* trigonal Al1 N2 Sc1 (P3m1, No. 156): DFT-PBEsol (remark: doubtful) CBM effective mass 1.13 m0
* KTaO3 (Pm-3m), -3% biaxial strain in the (001) plane, other dimensions held: DFT-PBE CBM effective mass 0.39 m0; vs experiment: unstrained KTaO3 (perovskite, Pm-3m): electron mass 0.69 m_e